First-principles data

[r2SCAN+rVV10 and r2SCAN] C₁₆H₆O₈Pb₂ (No. 12): ν of the strongest IR band = 1518 cm^-1, integrated intensity of the strongest infrared absorption band = 4282 km/mol, total infrared intensity = 13802 km/mol, highest LO frequency of the IR-active modes = 3215 cm^-1